Calculated properties

| Crystal | Space group | Case | Method | Remark | Result |
|---|---|---|---|---|---|
| GeSb4Se7 | P-3m1 | - | r²SCAN | - | calculated band gap 0.2 eV |
| CH7N7O4 | Pc | - | HSE06+D3 | doubtful | hole mass (harmonic mean over directions) 4.704 m_e |
| silicon diselenide (SiSe2) | Ibam | [100] axis strained uniaxially by +1.5% | SCAN0 | - | calculated smallest direct gap 3.997 eV |
| FeCaSrGeO6 | I-4m2 | - | r²SCAN | - | net moment 0.4 μB/atom |
| ordered AlP0.5As0.5 | R3m | - | PBEsol | doubtful: it relaxed to a cell whose proportions differ from the given one's by over 8% | volume 22 Å³/atom |
| Cu3AsS4 | P-43m | (111) in-plane biaxial strain of -2% | PET-MAD-S 1.6 (machine-learned potential) | - | energy relative to the unstrained cell 6.666 meV/atom; mean in-plane stress, positive in tension -3.043 GPa |
| intermetallic Sc4IrNi2Zn | R-3m | - | r²SCAN | - | lattice constant a 4.541 Å; lattice constant c 22.38 Å; density 6.914 g/cm³; mean distance to the nearest neighbour 2.750 Å; shortest distance from Sc to its first shell of neighbours 2.738 Å; longest distance from Sc to its first shell of neighbours 3.289 Å |
| barium strontium vanadium oxide (Ba3SrV2O8) | Amm2 | - | r²SCAN | - | density of states within about 0.4 eV of the Fermi level 0.268 states/eV per atom; spin polarisation near the Fermi level 97.85 %; largest spin moment on one atom 1.029 μB |
| Hf3TaMn4 | P4/mmm | - | TM | doubtful: it includes the strain energy of another functional's geometry | energy of formation -0.2 eV/atom |
| PtPd2Y3Li3Si3 | Cc | - | PET-OMAD-S (machine-learned potential) | - | transverse speed of sound in a polycrystal 2.084 km/s; elastic Debye temperature 275.5 K |
| L12 titanium trialuminide | Pm-3m | - | HSE06 | - | volume 15 Å³/atom |
| SrSbO3 | C2/m | - | SevenNet-l3i5 (machine-learned potential) | without LO-TO splitting | top optical phonon 579 cm-1 |
| copper mercury tin telluride (Cu2HgSnTe4) | I-42m | [001] axis strained uniaxially by +2.4% | r²SCAN | - | mean transverse strain -0.918 % |
| C14H16N2Se6 | P-1 | pressurized to 4 GPa | HISS | - | mean electron mass 1.31 m_e |
| ScAg2Zn | Fm-3m | - | mBEEF | - | density of states within about 0.2 eV of the Fermi level 0.568 states/eV per atom; mean Fermi velocity 5.758 10⁵ m/s |
| GeH2ClI | Pna2_1 | - | r²SCAN+rVV10 | - | volume 23 Å³/atom |
| intermetallic Ag3Cu3Sn2 | Pmmm | - | PBEsol | - | volume 16 Å³/atom |
| iridium silicide (Ir2Si) | P-62m | - | MS-B86bl | - | volume 14 Å³/atom |
| lead manganese tungsten oxide (PbMnWO6) | P312 | with the lattice vectors of BaMnWO6 | PBEsol+DMFT | - | largest lasting moment of a d shell in the paramagnet 2.972 μB; largest instantaneous moment of a d shell 3.172 μB |
| calcium hydride (CaH2) | Fm-3m | - | LDA | - | energy relative to the P63/mmc structure 16.16 meV/atom |
| ScInLi2SSe3 | P1 | - | r²SCAN | - | energy of formation -1.4 eV/atom |
| Na2Ba2Te2Se | C2/m | - | HSE06 | - | calculated band gap 2.7 eV |
| rubidium beryllium arsenide (RbBe4As3) | P4/mmm | - | PBEsol | - | elastic constant C33 73.10 GPa; elastic constant C44 28.77 GPa; Poisson's ratio (Hill average) 0.218; longitudinal speed of sound in a polycrystal 4.784 km/s; transverse speed of sound in a polycrystal 2.871 km/s; elastic Debye temperature 363.4 K |
| Ba2HfOS3 | Immm | - | HSE06 | - | longest distance from O to its first shell of neighbours 2.057 Å |